Calculated properties

| Compound | Theory | Result |
|---|---|---|
| Bi2Te2Se on GeI2 | r2SCAN+rVV10 | binding energy E_b 11.5 meV/Å²; interlayer separation 3.74 Å; interfacial dipole shift 0.0616 eV |
| R-3m SrCN2(01-12) on I4/mmm XeF2(101) | r2SCAN+rVV10 | interfacial work of separation 0.338 J/m²; shortest film–substrate distance 2.56 Å; interface dipole (ID) -0.634 eV |